Calculated properties

With r2SCAN+rVV10, we obtain for a free-standing (210) slab of antipolar orthorhombic (Pbca) Hf0.5Zr0.5O2 with 7 cation layers (indices in the a, b, c = 10.0, 5.2, 5.1 Å setting, Hf/Zr alternating plane by plane, adsorbate-free) (remark: not checked against measurements) a surface energy γ (mean of both faces) of 2.03 J/m², an E − E(bulk monoclinic P21/c) of 687.2 meV per cation, a parent bulk phase energy with the monoclinic (P21/c) bulk set to zero of 22.0 meV per cation and a magnitude of the vacuum potential step across the slab of 0.24 eV.
Calculations on a freestanding (100)-oriented HfO2 thin film 6 cation layers thick, cut from the ferroelectric orthorhombic Pca2_1 phase (polar c direction, ε∥ = -3% (biaxial), both faces bare) with r2SCAN+rVV10 (remark: not checked against measurements) yield a surface energy γ (mean of both faces, relative to the equally strained crystal) of 2.06 J/m², a relative energy (unstrained monoclinic P21/c bulk taken as zero) of 634.9 meV per cation, an energy of the equally strained parent crystal relative to the unstrained bulk monoclinic (P21/c) phase of 126.5 meV per cation and a magnitude of the vacuum potential step across the slab of 0.00 eV.
With r2SCAN+rVV10, we obtain for a free-standing (100) film of 6 cation layers cut from monoclinic (P21/c) ZrO2 (at -3% biaxial strain, bare) (remark: not checked against measurements) a surface energy γ (mean of both faces, relative to the equally strained crystal) of 2.06 J/m², a relative energy (unstrained monoclinic P21/c bulk taken as zero) of 630.3 meV per cation, an energy of the equally strained parent crystal relative to the unstrained bulk monoclinic (P21/c) phase of 71.5 meV per cation and a magnitude of the vacuum potential step across the slab of 0.00 eV.
Calculations on a freestanding (101)-oriented rutile TiO2 (P42/mnm) film 6 cation layers thick (2 by 1 cell, each surface having taken up 7 H2O for every 50 Å²) with one-shot HSE06 on r2SCAN+rVV10 orbitals and geometries (remark: the same calculation in r2SCAN+rVV10 missed its lab check) yield a surface energy γ (mean of both faces, relative to the crystal and free H2O at 0 K) of -0.67 J/m² and an adsorption energy per H2O relative to the bare film (negative if favorable) of -0.789 eV.